Simulation summary

With PBE, we obtain for Zn$_2$SnSe$_2$Te (space group No. 139) (at the lattice parameters of Cd$_2$SnSe$_2$Te) a density of states within about 0.2 eV of the Fermi level of 0.257 states/eV per atom. With PBE, we obtain for Nb$_2$CN (space group No. 166) (under biaxial strain of -1% in the (10$\bar{1}$0) plane) a density of states within about 0.2 eV of the Fermi level of 0.315 states/eV per atom and a mean Fermi velocity of 7.404 10⁵ m/s. With PBE, we obtain for PdNiGe$_2$ (space group No. 31) (uniaxial ε_[001] = +1%, ε$_⊥$ = 0) a density of states within about 0.2 eV of the Fermi level of 0.342 states/eV per atom, an energy relative to the unstrained cell of 0.801 meV/atom and a uniaxial stress, positive in tension of 1.599 GPa. Calculations on Pd3Ni3GeSi2 (space group Pm) (+3% uniaxial strain along [100], other dimensions held) with LDA yield a density of states within about 0.2 eV of the Fermi level of 0.258 states/eV per atom. Calculations on CoNiSn (space group P3m1) with PBEsol yield a density of states within about 0.2 eV of the Fermi level of 0.879 states/eV per atom, a spin polarisation near the Fermi level of -23.25 % and a largest spin moment on one atom of 0.594 μB. Calculations on O6 Ru1 Sn1 Sr2 (space group I4/m, tetragonal) (ε_biax = +1% in the (100) plane) with BLYP (remark: not the ground state) yield a density of states within about 0.2 eV of the Fermi level of 0.443 states/eV per atom, a spin polarisation near the Fermi level of -99.44 % and a largest spin moment on one atom of 1.361 μB. With PBEsol, we obtain for CoAuNi$_2$Ge$_4$ (space group No. 6) a density of states within about 0.2 eV of the Fermi level of 0.339 states/eV per atom. With PBE, we obtain for Ni$_3$Al$_4$ (space group No. 12) (+1% uniaxial deformation along [010]) a density of states within about 0.2 eV of the Fermi level of 0.503 states/eV per atom.